Simulation summary

| compound | system | functional | remark | result |
|---|---|---|---|---|
| missing O atom near the interface of an Al2O3 film on Al0.25Ga0.75N(0001) | 0.8 Å into the amorphous Al2O3 from interface 1, the Ga face, (0001), of Al0.25Ga0.75N against Al2O3, total charge +2, reaction: H in the O vacancy + H on a nearby anion → the vacancy + H2 | DFT (r2SCAN) | one path at one site in one model; only H's modes are counted; not checked against measurements | ZPE correction to the forward barrier (H) -0.128 eV; ΔE_ZPE‡ (forward, D) -0.090 eV; ZPVE correction to the reverse reaction barrier with H -0.041 eV; zero-point shift of the backward barrier, ²H -0.029 eV; ZPE correction to ΔE_rxn with ordinary hydrogen (protium) -0.087 eV; ΔE_ZPE (reaction, D) -0.062 eV |
| gas-phase dissociation NiCl2(thf) → NiCl2 + THF | thf: tetrahydrofuran | ωB97M-V//ωB97X-D3(BJ) | not checked against measurements | BDE at 0 K 1.06 eV |